Calculated properties

| Crystal | Case | Method | Remark | Electronic energy of the triplet relative to the quintet [eV] |
|---|---|---|---|---|
| gaseous CoCl2(thf)⁺ | quintet, cation of: dichloro(tetrahydrofuran)cobalt | r2SCAN-D4//ωB97X-D3(BJ) | the triplet is spin-contaminated, so the true gap may differ much | 1.13 |